DFT results

c-boron nitride, v_{N}, total magnetic moment 0 μB for q = +1 and 1 μB for q = 0 | DFT-r2SCAN (remark: such energies were too low in their lab check) | vertical luminescence energy for conduction-band electron capture, initial defect charge +1 0.32 eV | vertical absorption energy for exciting an electron from the defect at charge 0 to the conduction band 2.04 eV | vertical emission energy for radiative capture of a hole by the defect in charge state 0 2.96 eV | E_opt (vertical), hole photoionization to the valence band from charge +1 4.68 eV
Si2N2O (disilicon dinitride oxide) (space group Cmc2_1), Cr_{Si}, total magnetic moment 3 μB for q = -1 and 4 μB for q = -2 | DFT-r2SCAN (remark: such energies were too low in their lab check) | vertical luminescence energy for conduction-band electron capture, initial defect charge -1 0.10 eV | vertical absorption energy for exciting an electron from the defect at charge -2 to the conduction band 1.97 eV | vertical emission energy for radiative capture of a hole by the defect in charge state -2 3.66 eV | E_opt (vertical), hole photoionization to the valence band from charge -1 5.53 eV
α-quartz silicon dioxide, Zr_{Si}–v_{Si} center, total magnetic moment 1 μB for q = -1 and 0 μB for q = -2 | DFT-HSE06 (remark: the same atoms are lower as another defect; it has rearranged away from the named sites; such energies were too low in their lab check) | vertical luminescence energy for conduction-band electron capture, initial defect charge -1 1.71 eV | vertical absorption energy for exciting an electron from the defect at charge -2 to the conduction band 5.10 eV | vertical emission energy for radiative capture of a hole by the defect in charge state -2 2.72 eV | E_opt (vertical), hole photoionization to the valence band from charge -1 6.12 eV
rutile stannic oxide, Os_{Sn}, total magnetic moment 1 μB for q = +3 and 0 μB for q = +2 | DFT-HSE06 (remark: such energies were too low in their lab check) | vertical luminescence energy for conduction-band electron capture, initial defect charge +3 1.99 eV | E_opt (vertical), hole photoionization to the valence band from charge +3 0.87 eV
C (carbon) (space group Fd-3m), Rh_{C}, total magnetic moment 1 μB for q = 0 and 0 μB for q = -1 | DFT-r2SCAN (remark: the spin is unsure; such energies were too low in their lab check) | vertical luminescence energy for conduction-band electron capture, initial defect charge 0 0.36 eV | vertical absorption energy for exciting an electron from the defect at charge -1 to the conduction band 0.88 eV | vertical emission energy for radiative capture of a hole by the defect in charge state -1 3.48 eV | E_opt (vertical), hole photoionization to the valence band from charge 0 4.00 eV
HfZrO4 (hafnium zirconate) (space group Pc), v_{O}–H_{i} center, on the O sublattice with 1 Hf and 2 Zr neighbours, average bond length 2.11 Å, total magnetization 0 μB for q = +1 and 1 μB for q = 0 | HISS (remark: one charge is never the lowest (negative U); the host also self-traps holes; such values missed their lab check) | vertical emission energy for radiative capture of a hole by the defect in charge state 0 4.60 eV
zinc-blende ZnS (space group F-43m), Pb on Zn's site, net spin 0 μB at charge +2 and 1 μB at charge +1 | HISS (remark: such values missed their lab check) | vertical luminescence energy for conduction-band electron capture, initial defect charge +2 2.26 eV | vertical absorption energy for exciting an electron from the defect at charge +1 to the conduction band 3.57 eV | vertical emission energy for radiative capture of a hole by the defect in charge state +1 0.35 eV | E_opt (vertical), hole photoionization to the valence band from charge +2 1.66 eV
Si (elemental silicon), Ga_{Si}–Cr_{i} center, total magnetic moment 4 μB for q = +1 and 5 μB for q = 0 | DD-r2SCAN (remark: such values missed their lab check) | vertical luminescence energy for conduction-band electron capture, initial defect charge +1 0.84 eV | vertical absorption energy for exciting an electron from the defect at charge 0 to the conduction band 0.96 eV | vertical emission energy for radiative capture of a hole by the defect in charge state 0 0.19 eV | E_opt (vertical), hole photoionization to the valence band from charge +1 0.31 eV
AlN (aluminium nitride), Mg_{Al}–H_{i} center, total magnetic moment 1 μB for q = +1 and 0 μB for q = 0 | DFT-HSE06 (remark: such energies were too low in their lab check) | vertical luminescence energy for conduction-band electron capture, initial defect charge +1 4.69 eV | E_opt (vertical), hole photoionization to the valence band from charge +1 0.90 eV
cubic Y2O3 (space group Ia-3), Co on Y's site, on the Y site with 6 O neighbours at a mean 2.28 Å, net spin 4 μB at charge 0 and 3 μB at charge -1 | HISS (remark: such values missed their lab check) | vertical luminescence energy for conduction-band electron capture, initial defect charge 0 2.78 eV | vertical absorption energy for exciting an electron from the defect at charge -1 to the conduction band 5.36 eV
baddeleyite-type hafnium dioxide, W_{Hf}–v_{O} center, O site with Hf coordination number 3 and average bond distance 2.08 Å, supercell moment 2 μB for charge -2, 1 μB for charge -3 | DFT-HSE06 (remark: the spin is unsure; the host also self-traps holes; such energies were too low in their lab check) | vertical emission energy for radiative capture of a hole by the defect in charge state -3 4.23 eV
tetragonal strontium titanium oxide (space group I4/mcm), Ru_{Ti}, total magnetic moment 2 μB for q = +2 and 3 μB for q = +1 | DFT-r2SCAN (remark: depends on the cell's size; may include a distortion of the host itself; such energies were too low in their lab check) | vertical luminescence energy for conduction-band electron capture, initial defect charge +2 1.48 eV | E_opt (vertical), hole photoionization to the valence band from charge +2 0.82 eV
monoclinic gallia, S_{O}–v_{Ga} center, Ga site of CN 4 (mean Ga–O 1.84 Å) plus O site of CN 4 (mean O–Ga 2.01 Å), net spin 1 μB at charge +2, 0 μB at charge +1, metastable at charges +2 and +1 | DD-r2SCAN (remark: it has rearranged away from the named sites; one charge is never the lowest (negative U); the same atoms are lower as another defect; the host also self-traps holes; such values missed their lab check) | vertical emission energy for radiative capture of a hole by the defect in charge state +1 1.08 eV | E_opt (vertical), hole photoionization to the valence band from charge +2 3.81 eV
4H-carborundum, Mg_{Si}–C_{i} center, Si k-site, spin moment 0 μB at q = +2, 1 μB at q = +1, not the ground-state structure at q = +1 but a metastable one | DFT-r2SCAN (remark: the same atoms are lower as another defect; such energies were too low in their lab check) | vertical luminescence energy for conduction-band electron capture, initial defect charge +2 1.54 eV | vertical absorption energy for exciting an electron from the defect at charge +1 to the conduction band 2.45 eV | vertical emission energy for radiative capture of a hole by the defect in charge state +1 0.16 eV | E_opt (vertical), hole photoionization to the valence band from charge +2 1.07 eV
InGaZnO4 (indium gallium zinc oxide) (space group P2/m), v_{In}–H_{i} center, cation-ordered model, 6-fold O-coordinated In site, mean neighbour distance 2.19 Å, spin moment 2 μB at charge +2 and 1 μB at charge +1 | HISS (remark: the same atoms are lower as another defect; such values missed their lab check) | vertical luminescence energy for conduction-band electron capture, initial defect charge +2 0.61 eV | E_opt (vertical), hole photoionization to the valence band from charge +2 3.43 eV
rhombohedral lanthanum aluminum oxide (space group R-3c), Sr_{La}, total magnetic moment 2 μB for q = +1 and 1 μB for q = 0 | DD-r2SCAN (remark: such values missed their lab check) | vertical luminescence energy for conduction-band electron capture, initial defect charge +1 4.57 eV | E_opt (vertical), hole photoionization to the valence band from charge +1 1.67 eV
bixbyite indium sesquioxide, Te_{O}, total magnetic moment 0 μB for q = +4 and 1 μB for q = +3 | DD-r2SCAN (remark: it has rearranged away from the named sites; one charge is never the lowest (negative U); the host also self-traps holes; such values missed their lab check) | vertical emission energy for radiative capture of a hole by the defect in charge state +3 1.13 eV
GaN (gallium(III) nitride), Cd_{Ga}–v_{Ga} center, total magnetic moment 0 μB for q = 0 and 1 μB for q = -1, metastable configuration at q = -1 | DFT-r2SCAN (remark: the same atoms are lower as another defect; a lower electronic state was found; such energies were too low in their lab check) | vertical luminescence energy for conduction-band electron capture, initial defect charge 0 0.24 eV | vertical absorption energy for exciting an electron from the defect at charge -1 to the conduction band 1.88 eV | vertical emission energy for radiative capture of a hole by the defect in charge state -1 0.49 eV | E_opt (vertical), hole photoionization to the valence band from charge 0 2.12 eV
ZnTe (zinc telluride), Sb_{Zn}, total magnetic moment 1 μB for q = +2 and 0 μB for q = +1 | DFT-r2SCAN (remark: one charge would lose its carrier to a band; such energies were too low in their lab check) | vertical luminescence energy for conduction-band electron capture, initial defect charge +2 1.77 eV
monoclinic zirconium oxide, Ba_{Zr}, total magnetic moment 1 μB for q = +1 and 0 μB for q = 0 | DD-r2SCAN (remark: the same atoms are lower as another defect; such values missed their lab check) | vertical luminescence energy for conduction-band electron capture, initial defect charge +1 3.41 eV
GaSb (gallium(III) antimonide), Ga_{Sb}, total magnetic moment 0 μB for q = 0 and 1 μB for q = -1 | HISS (remark: the spin is unsure; such values missed their lab check) | vertical luminescence energy for conduction-band electron capture, initial defect charge 0 0.27 eV | E_opt (vertical), hole photoionization to the valence band from charge 0 0.81 eV
alpha-aluminium oxide (space group R-3c), La_{Al}–v_{O} center, total magnetic moment 0 μB for q = +2 and 1 μB for q = +1, metastable configuration at q = +1 | HISS (remark: such values missed their lab check) | vertical luminescence energy for conduction-band electron capture, initial defect charge +2 2.91 eV | vertical absorption energy for exciting an electron from the defect at charge +1 to the conduction band 5.97 eV | vertical emission energy for radiative capture of a hole by the defect in charge state +1 3.48 eV | E_opt (vertical), hole photoionization to the valence band from charge +2 6.53 eV
A-type lanthanum(III) oxide, O_{i}, total magnetic moment 1 μB for q = -1 and 0 μB for q = -2 | HISS (remark: one charge is never the lowest (negative U); such values missed their lab check) | vertical luminescence energy for conduction-band electron capture, initial defect charge -1 2.28 eV | vertical absorption energy for exciting an electron from the defect at charge -2 to the conduction band 5.07 eV
CuAu-I ordered InGaAs2, Cr_{Ga}, total magnetic moment 3 μB for q = 0 and 4 μB for q = -1 | HISS (remark: such values missed their lab check) | vertical luminescence energy for conduction-band electron capture, initial defect charge 0 0.50 eV | E_opt (vertical), hole photoionization to the valence band from charge 0 0.44 eV
GaP (gallium(III) phosphide), v_{P}, total magnetic moment 0 μB for q = +1 and 1 μB for q = 0 | DFT-HSE06 (remark: one charge is never the lowest (negative U); such energies were too low in their lab check) | vertical luminescence energy for conduction-band electron capture, initial defect charge +1 0.60 eV | vertical absorption energy for exciting an electron from the defect at charge 0 to the conduction band 1.44 eV | vertical emission energy for radiative capture of a hole by the defect in charge state 0 0.82 eV | E_opt (vertical), hole photoionization to the valence band from charge +1 1.66 eV
MgO (magnesia), Rh_{Mg}, total magnetic moment 1 μB for q = 0 and 2 μB for q = -1 | DFT-r2SCAN (remark: such energies were too low in their lab check) | vertical luminescence energy for conduction-band electron capture, initial defect charge 0 0.46 eV | vertical absorption energy for exciting an electron from the defect at charge -1 to the conduction band 3.43 eV | vertical emission energy for radiative capture of a hole by the defect in charge state -1 2.26 eV | E_opt (vertical), hole photoionization to the valence band from charge 0 5.23 eV
beta-Si3N4 (space group P63/m), B on Si's site next to C on N's site, on the N site with 3 Si neighbours at a mean 1.74 Å, net spin 1 μB at charge -1 and 0 μB at charge -2, in a metastable form at charge -1 | DFT-r2SCAN (remark: the pair isn't bound at some charges; such energies were too low in their lab check) | vertical luminescence energy for conduction-band electron capture, initial defect charge -1 1.72 eV | vertical absorption energy for exciting an electron from the defect at charge -2 to the conduction band 3.23 eV | vertical emission energy for radiative capture of a hole by the defect in charge state -2 1.75 eV | E_opt (vertical), hole photoionization to the valence band from charge -1 3.27 eV
wurtzite beryllia, v_{Be}, total magnetic moment 1 μB for q = -1 and 0 μB for q = -2 | DFT-HSE06 (remark: such energies were too low in their lab check) | vertical luminescence energy for conduction-band electron capture, initial defect charge -1 5.87 eV | vertical absorption energy for exciting an electron from the defect at charge -2 to the conduction band 8.10 eV | vertical emission energy for radiative capture of a hole by the defect in charge state -2 1.46 eV | E_opt (vertical), hole photoionization to the valence band from charge -1 3.69 eV
Ge (germanium), Si_{Ge}–v_{Ge} center, total magnetic moment 2 μB for q = -2 and 1 μB for q = -3 | DD-r2SCAN (remark: the spin is unsure; the pair isn't bound at some charges; depends on the cell's size; such values missed their lab check) | vertical luminescence energy for conduction-band electron capture, initial defect charge -2 0.08 eV | vertical absorption energy for exciting an electron from the defect at charge -3 to the conduction band 0.20 eV | vertical emission energy for radiative capture of a hole by the defect in charge state -3 0.50 eV | E_opt (vertical), hole photoionization to the valence band from charge -2 0.62 eV
rutile titania, Zn_{Ti}, total magnetic moment 0 μB for q = 0 and 1 μB for q = -1, metastable configuration at q = -1 | HISS (remark: one charge is never the lowest (negative U); depends on the cell's size; the host also self-traps holes; such values missed their lab check) | vertical emission energy for radiative capture of a hole by the defect in charge state -1 2.24 eV